Calculated properties

ordered Mg0.5Zn0.5O (Cmmm, #65), biaxially strained by -0.5% in the (001) plane by PET-MAD-S 1.6 (machine-learned potential) -> strain energy 0.242 meV/atom, average in-plane stress (σxx + σyy)/2 (tensile > 0) -0.639 GPa
Ga2SiS (I-42d, #122), +2% [100] uniaxial strain by r2SCAN-L -> strain energy 2.017 meV/atom, axial stress under uniaxial loading (tensile positive) 1.386 GPa
KLaS2 (R-3m), +1.5% uniaxial strain along [1-100] by SOGGA -> strain energy 1.277 meV/atom, axial stress under uniaxial loading (tensile positive) 1.027 GPa
HfZrGe2O8 (I-4m2), -1.5% biaxial strain in the (100) plane by DFT-r2SCAN -> strain energy 8.518 meV/atom, average in-plane stress (σxx + σyy)/2 (tensile > 0) -7.993 GPa